Computed values

Formula; Symmetry; Functional; Result
LaAgOS; P4/nmm, no. 129; DFT-r2SCAN; "average QTAIM charge of Ag 0.31 e; average QTAIM charge of La 2.07 e; average QTAIM charge of O -1.34 e; average QTAIM charge of S -1.04 e"
MgPd7; Fm-3m, no. 225; DFT-r2SCAN; mean atomic volume 15.0 A^3/atom
C5H10Cl2CuN4; P-1, no. 2; r²SCAN+rVV10; "hole effective mass at 8° from the normal to the bc plane 22 m₀; hole effective mass mh* at 9° to the [011] axis 33 m₀"
Hf2Pd3Cu4; C2/m, no. 12; DFT-r2SCAN; "EFG Vzz (Hf) 9.74 ×10²¹ V/m²; EFG asymmetry parameter η at the Hf site 0.12; unsigned quadrupole coupling constant (QCC) of Hf 794 MHz; highest nuclear quadrupole resonance frequency of hafnium 170 MHz"
ZrTa5C6; C2/m, no. 12; DFT-r2SCAN; "NN Ta–C separation 2.21 Å; NN Zr–C separation 2.28 Å"
Ca2Ir2B; Immm, no. 71; DFT-r2SCAN; "reflectance at 450 nm 47 %; reflectance at 550 nm 45 %; reflectance at 633 nm 41 %; reflectance at 650 nm 41 %"
Gd2Ni2In; Cmmm, no. 65; DFT-r2SCAN; "NN Ni–Ni separation 2.42 Å; NN Gd–Ni separation 2.84 Å; NN Ni–In separation 2.84 Å"
Mn2SnO4; Imma, no. 74; r²SCAN+U; "second-order elastic constant C44 73.1 GPa; second-order elastic constant C55 60.8 GPa; second-order elastic constant C66 34.2 GPa"